formula; symmetry; case; method; remark; result
HfSiO4; I41/amd; Zn on Hf's site, charge -1, spin 1/2, about Cs symmetry, nucleus: O with 1 Si at 1.61 Å and 2 Hf at 2.12 to 2.25 Å, 2.67 Å from the atom with the most spin, mean of 2 alike; HSE06; this charge is never the stable one; "isotropic ¹⁷O hyperfine constant A_iso -0.53 MHz; A_dip(¹⁷O) (A∥ = A_iso + 2A_dip) -4.14 MHz; ¹⁷O C_Q -2.52 MHz; EFG asymmetry (V_xx − V_yy)/V_zz 0.86; Voronoi spin population of the atom 0.021 electrons; site-projected net spin of p character (PAW sphere) 0.019 electrons"
monoclinic ZrO2; P21/c, monoclinic; Se-on-O substitution (SeO), charge +3, spin 1/2, on the O site with 3 Zr at a mean 2.09 Å, about C1 symmetry, nucleus: O with 3 Zr at 2.07 to 2.18 Å, 2.49 Å from the atom with the most spin; r2SCAN on HSE06 geometries; "this charge is never the stable one; in a test radical the isotropic part was over 25% off the all-electron value"; "isotropic ¹⁷O hyperfine constant A_iso -36.1 MHz; A_dip(¹⁷O) (A∥ = A_iso + 2A_dip) -22.0 MHz"
monoclinic HfO2; P21/c, monoclinic; Ba–vacancy complex (BaHf–VO), charge -3, spin 1/2, on the O site with 3 Hf at a mean 2.08 Å, about C1 symmetry, nucleus: O with 4 Hf at 2.11 to 2.41 Å, 2.41 Å from the atom with the most spin; DD-PBE0 on HSE06 geometries; -; "isotropic ¹⁷O hyperfine constant A_iso -7.31 MHz; A_dip(¹⁷O) (A∥ = A_iso + 2A_dip) -1.17 MHz; ¹⁷O C_Q -0.76 MHz; Voronoi spin population of the atom 0.011 electrons"
ordered Hf0.5Zr0.5O2; Pc, monoclinic; F–Ti complex (FO–TiHf), polar orthorhombic phase, Hf and Zr in alternate (001) planes, charge -1, spin 1, on the O site with 2 Hf and 1 Zr at a mean 2.11 Å, about C1 symmetry, nucleus: O with 1 Hf at 2.10 Å, 2 Zr at 2.13 to 2.18 Å and 1 Ti at 2.20 Å, 2.2 Å from the atom with the most spin; PBEsol on HSE06 geometries; -; "isotropic ¹⁷O hyperfine constant A_iso 1.81 MHz; A_dip(¹⁷O) (A∥ = A_iso + 2A_dip) -1.33 MHz; Voronoi spin population of the atom 0.041 electrons"
θ-Al2O3; -; H–H complex (H_i–H_i), charge +1, spin 1/2, about C1 symmetry, nucleus: O with 3 Al at 1.78 to 1.92 Å, 2.19 Å from the atom with the most spin; r2SCAN on HSE06 geometries; "this charge is never the stable one; in a test radical the isotropic part was over 25% off the all-electron value"; "isotropic ¹⁷O hyperfine constant A_iso -41.0 MHz; A_dip(¹⁷O) (A∥ = A_iso + 2A_dip) -7.47 MHz"
β-Ga2O3; C2/m, monoclinic; Li–N complex (LiGa–NO), charge +1, spin 1, on the Ga site with 4 O at a mean 1.84 Å and the O site with 3 Ga at a mean 1.91 Å, about C1 symmetry, nucleus: O with 1 N at 1.27 Å, 1 Li at 1.92 Å and 1 Ga at 1.99 Å, 1.27 Å from the atom with the most spin; PBEsol on HSE06 geometries; -; "isotropic ¹⁷O hyperfine constant A_iso -12.0 MHz; A_dip(¹⁷O) (A∥ = A_iso + 2A_dip) 17.9 MHz; ¹⁷O C_Q -8.29 MHz; Voronoi spin population of the atom 0.412 electrons"
rutile (TiO2); -; Mn-on-Ti substitution (MnTi), charge 0, spin 3/2, about D2h symmetry, nucleus: O with 1 Mn at 1.90 Å and 2 Ti at 1.93 to 2.00 Å, 1.9 Å from the atom with the most spin, mean of 4 alike; PBEsol on HSE06 geometries; -; "isotropic ¹⁷O hyperfine constant A_iso 0.33 MHz; A_dip(¹⁷O) (A∥ = A_iso + 2A_dip) 2.86 MHz; ¹⁷O C_Q -3.40 MHz; Voronoi spin population of the atom 0.043 electrons"
rutile GeO2; P42/mnm, tetragonal; vacancy–vacancy complex (VO–VO), charge +1, spin 1/2, about C2h symmetry, nucleus: O with 3 Ge at 1.86 to 1.97 Å, 1.97 Å from the atom with the most spin, mean of 4 alike; PBEsol on HSE06 geometries; -; "isotropic ¹⁷O hyperfine constant A_iso -48.6 MHz; A_dip(¹⁷O) (A∥ = A_iso + 2A_dip) -6.93 MHz; ¹⁷O C_Q 7.13 MHz; Voronoi spin population of the atom 0.046 electrons"
MgO; -; Ga–vacancy complex (GaMg–VMg), charge 0, spin 1/2, about Cs symmetry, nucleus: O with 5 Mg at 2.00 to 2.05 Å, 3.05 Å from the atom with the most spin; DD-PBE0 on HSE06 geometries; HSE06, which gave the structure, may spread the hole too far; "isotropic ¹⁷O hyperfine constant A_iso -3.53 MHz; A_dip(¹⁷O) (A∥ = A_iso + 2A_dip) -4.33 MHz; ¹⁷O C_Q 1.11 MHz; Voronoi spin population of the atom 0.023 electrons"